Calculated properties

We ran r²SCAN on the $\mathrm{Ta_{i}}$ defect in wurtzite AlN (P6$_3$mc) (defect charge of +5) and found that its smallest eigenvalue of the on-site force-constant matrix of Ta is 34.1 eV/Å², its middle eigenvalue of the on-site force-constant matrix of Ta is 34.1 eV/Å² and its on-site spring constant k$_{max}$ of tantalum in the direction of greatest stiffness is 40.0 eV/Å². We ran r²SCAN on the $\mathrm{Ta_{Ge}}$ defect in zinc-blende GeSi (ordered approximant, q = -1 defect with 2 unpaired e⁻) and found that its direction-independent on-site spring constant k of tantalum is 16.0 eV/Å². When the $\mathrm{Ta_{In}}$ defect in Ga1 In1 O4 Zn1 (R3m) (ordered structure, +2 charge state) is calculated with HSE06 (remark: its small supercell probably lowers the symmetry), the smallest eigenvalue of the on-site force-constant matrix of Ta is 17.5 eV/Å², the middle eigenvalue of the on-site force-constant matrix of Ta is 28.7 eV/Å² and the on-site spring constant k$_{max}$ of tantalum in the direction of greatest stiffness is 28.7 eV/Å².